* aluminium arsenide in F-43m, no. 216, As recoil, bonded to 4 Al, 144-atom cell at 0 K, kicked along [0.17 -1 0.01], 48° from pointing at a bonded neighbour, on a line that passes 1.6 Å from the Al atom 4.4 Å ahead, one trajectory after a recoil of 17.2 eV: r2SCAN molecular dynamics kinetic energy of the primary knock-on atom at 61.28 fs 4.69 eV, kinetic energy of the primary knock-on atom at 93.47 fs 1.32 eV, kinetic energy of the primary knock-on atom at 137.3 fs 0.71 eV, kinetic energy of the primary knock-on atom at 200.6 fs 1.11 eV, kinetic energy of the primary knock-on atom at 302.87 fs 0.29 eV, kinetic energy of the primary knock-on atom at 453.83 fs 0.13 eV